First-principles data

According to r²SCAN, RbPH2 [C2/c] has a cell volume per atom of 22.6 A^3/atom.
According to r²SCAN, Gd6NpO12 [R-3] has a cell volume per atom of 14.6 A^3/atom.
At the r²SCAN level, VMoPd [P4/nmm] shows a cell volume per atom of 14.6 A^3/atom.
According to r2SCAN+rVV10, Cs2NaVSe4 [P21/m] has a cell volume per atom of 33.4 A^3/atom.
According to r²SCAN, BaMg2Al [Cmcm] has a cell volume per atom of 30.6 A^3/atom.
According to r2SCAN+rVV10, Sc5BiSb4 [Immm] has a cell volume per atom of 25.5 A^3/atom.
At the r²SCAN level, Cs2KLaF6 [P21/c] shows a cell volume per atom of 22.7 A^3/atom.
According to r2SCAN+rVV10, Rb4Ag2SbP [Amm2] has a cell volume per atom of 33.7 A^3/atom.